At the r2SCAN level, the triclinic BiNbO4(011) surface (terminated by O over O, O and Nb) shows a mean tensile surface stress (τ_11 + τ_22)/2 of -0.4 N/m. According to r2SCAN, the AlPd3Ti(110) surface (Cmcm) (terminated by Pd over Al) has a mean tensile surface stress (τ_11 + τ_22)/2 of 1.6 N/m. At the r2SCAN level, the CaGe2Sr3(010) surface (Ibam) (terminated by Sr over Ge) shows a mean tensile surface stress (τ_11 + τ_22)/2 of 0.9 N/m. At the r2SCAN level, the (110) surface of Ca2MnAlO5 (Ima2) (ending in half a plane of Mn over CaO) shows a mean tensile surface stress (τ_11 + τ_22)/2 of 0.2 N/m. According to r2SCAN, the (110) surface of LiO3 (Imm2) (ending in O over LiO) has a mean tensile surface stress (τ_11 + τ_22)/2 of 0.3 N/m. According to r2SCAN, the (100) surface of Ti3P-type La3Ge (P42/n) (ending in La over Ge) has a mean tensile surface stress (τ_11 + τ_22)/2 of 0.7 N/m. At the r2SCAN level, the InScZr(11-20) surface (P6_3/mmc) (terminated by InScZr over InScZr) shows a mean tensile surface stress (τ_11 + τ_22)/2 of 1.2 N/m. At the r2SCAN+rVV10 level, the C12H12Cl4Cu2N6(110) surface (C2/c) (terminated by H over H (out of CH2), N, H, CH (out of CH2), C and 2 C) shows a mean tensile surface stress (τ_11 + τ_22)/2 of 0.1 N/m. At the r2SCAN level, the Ca4Sn2Zn(0001) surface (R-3m) (terminated by Ca over Sn) shows a mean tensile surface stress (τ_11 + τ_22)/2 of 0.6 N/m. At the r2SCAN+rVV10 level, the (010) surface of CdBeTe2 (Pmc21) (ending in Cd over Te) shows a mean tensile surface stress (τ_11 + τ_22)/2 of 0.1 N/m. At the r2SCAN level, the (10-12) surface of LaMgPd2Ge2 (P-3m1) (ending in Ge over LaMgPd2) shows a mean tensile surface stress (τ_11 + τ_22)/2 of 1.4 N/m. At the r2SCAN level, the Cu3Si(100) surface (Pmmn) (terminated by Cu3Si over Cu3Si) shows a mean tensile surface stress (τ_11 + τ_22)/2 of 4.2 N/m. At the r2SCAN level, the NbPV(001) surface (Pnma) (terminated by Nb over P) shows a mean tensile surface stress (τ_11 + τ_22)/2 of 1.9 N/m. According to r2SCAN, the Al4Li9Sn5(10-10) surface (P-3m1) (terminated by Li3AlSn2 over Li3Al2Sn) has a mean tensile surface stress (τ_11 + τ_22)/2 of 0.9 N/m. According to r2SCAN, the MgO6Pb2W(100) surface (Fm-3m) (terminated by a half-occupied layer of Pb2O2 over MgWO4) has a mean tensile surface stress (τ_11 + τ_22)/2 of 1.7 N/m. At the r2SCAN level, the B4NiTm(211) surface (Pbam) (terminated by B4NiTm over B4NiTm) shows a mean tensile surface stress (τ_11 + τ_22)/2 of 2.6 N/m. According to r2SCAN, the AlCr3(111) surface (Pm-3n) (terminated by a half-occupied layer of Cr over Al) has a mean tensile surface stress (τ_11 + τ_22)/2 of 0.9 N/m. At the r2SCAN level, the Mo7Nb(001) surface (P4/mmm) (terminated by a half-occupied layer of NbMo over 2 Mo) shows a mean tensile surface stress (τ_11 + τ_22)/2 of 2.1 N/m. According to r2SCAN, the Hf2N6ScZr3(001) surface (C2/m) (terminated by a half-occupied layer of ScHf2 over 3 N) has a mean tensile surface stress (τ_11 + τ_22)/2 of -1.3 N/m. At the r2SCAN level, the Ge3Ta5(100) surface (I4/mcm) (terminated by Ta over Ge) shows a mean tensile surface stress (τ_11 + τ_22)/2 of 2.8 N/m. At the r2SCAN level, the AlFeGa(001) surface (Pmmm) (terminated by a half-occupied layer of Al over FeGa) shows a mean tensile surface stress (τ_11 + τ_22)/2 of 1.1 N/m. At the r2SCAN level, the Co2InNp2(100) surface (P4/mbm) (terminated by a half-occupied layer of In over Co) shows a mean tensile surface stress (τ_11 + τ_22)/2 of 0.7 N/m. According to r2SCAN, the AgCu2MnSe4(101) surface (I-42m) (terminated by a half-occupied layer of Ag over Se) has a mean tensile surface stress (τ_11 + τ_22)/2 of 0.1 N/m. According to r2SCAN, the B2PTa5(101) surface (I4/mcm) (terminated by a half-occupied layer of P over Ta) has a mean tensile surface stress (τ_11 + τ_22)/2 of 3.2 N/m.